First-principles data

At the ωB97X-D3(BJ) level, gaseous SiH2(nBu) (name: butyldihydridosilicon) shows a center–ligand internuclear distance R(Si–H) of 1.494 angstrom, a center–ligand internuclear distance R(Si–C) of 1.882 angstrom, a C-Si-H bond angle (min.) of 110 °, a max. bond angle C-Si-H of 111 ° and a ∠H–Si–H of 109 °.

At the B3LYP-D4/C-PCM level, the third transition state in the aqueous cleavage of the Si-H bond of SiF3-H by F⁻ (3 further explicit waters, etchant at 1 mol/L, associative path; at this point: Si-H breaks and 3 H transfers) shows a d(Si–H) for the bond to the leaving group of 1.643 angstrom and a magnitude of the imaginary frequency ν‡ of 809 cm-1.